First-principles data

Q: What does DFT-PBE give for orthorhombic NaGe2N3 [Cmc21]?
A: The average volume per atom is 12.6 Å3/atom.

Q: What does vdW-DF-cx give for a neutral Al vacancy in Ru3RhAl4 [Im-3m] (32-atom cell, from the pure elements) (remark: doubtful: it includes the strain energy of another functional's geometry)?
A: The formation energy E_f is 4.48 eV.

Q: What does PET-OMat-S (machine-learned potential) give for a neutral Se-on-P antisite in monoclinic AlPSe4 [C2] (36-atom cell, from the pure elements) (remark: doubtful: it includes the strain energy of another functional's geometry)?
A: The formation energy E_f is 2.05 eV.

Q: What does DFT-PBE give for a Si-on-Ga substitution (next to 4 P) in orthorhombic ordered GaP0.8As0.2 [Imm2] (10% Si)?
A: The lattice parameter a is 3.985 Å, the cell parameter along the b axis is 19.60 Å, the c-axis length is 5.464 Å, the average distance from the dopant site to its 4 nearest neighbors is 2.305 Å and the ΔV/V (per-atom volumes) is -0.204 %.

Task: estimate the r2SCAN+D3(BJ) result for wurtzite aluminium phosphide.
Answer: theoretical band-gap energy 2.31 eV
In the lab, AlP (zincblende, F-43m) shows a band gap of 2.42 eV (300 K, indirect).

Q: What does PBE+D3(BJ) give for hcp elemental silver [P63/mmc]?
A: The D(E) averaged from about 0.2 eV below to about 0.2 eV above E_F is 0.283 states/eV per atom.

Q: What does DFT-PBEsol give for the (11-20) facet of geikielite (magnesium metatitanate) (7.6 Å film)?
A: The ionisation energy is 6.67 eV.

Task: estimate the PBE+D3(BJ) result for a neutral S-on-W antisite (site 2 of 3) in orthorhombic ordered W0.75Mo0.25S2 [Pmm2] (24-atom cell, from the pure elements).
Answer: formation energy E_f 5.72 eV

Task: estimate the DFT-PBEsol result for a Ga-on-Si substitution (site 1 of 3) in trigonal ZrSiC2 [P3m1] (16.7% Ga).
Answer: theoretical energy of the lowest unoccupied state relative to the highest occupied state 0.000 eV

Q: What does SevenNet-l3i5+D3(BJ) (machine-learned potential) give for monoclinic ScTaS6 [Pm] (remark: without LO-TO splitting)?
A: The top zone-centre optical mode is 538 cm-1.

Task: estimate the PBEsol+D3 result for monoclinic ordered Ge1.5SnSi0.5N4 [Pm].
Answer: m_e* 0.23 m0

Task: estimate the DFT (LDA) result for the (100) facet of monoclinic MgSiO3 (magnesium metasilicate) [C2/m] (10.3 Å film) (remark: doubtful: it includes the strain energy of another functional's geometry).
Answer: specific surface energy 1.66 J/m²

Q: What does HSE06@PBE give for a sheet of ZrPt2Se2S4?
A: The theoretical band-gap energy is 1.91 eV.

Q: What does r2SCAN+D3(BJ)-ATM give for the (001) surface of AlTaO4 [C2/m] (6.1 Å film)?
A: The CBM depth below vacuum is 2.26 eV.

Task: estimate the DFT-PBE result for the (101) facet of tetragonal CuO (copper(II) oxide) [P42/mmc] (10.3 Å film).
Answer: mean nearest-neighbor separation 1.901 Å, distance between the top and bottom atomic planes of the slab 8.740 Å and minimum nearest-neighbour distance 1.845 Å

Task: estimate the DFT-PBE result for cubic Mn3AlC [Pm-3m].
Answer: average volume per atom 11.0 Å3/atom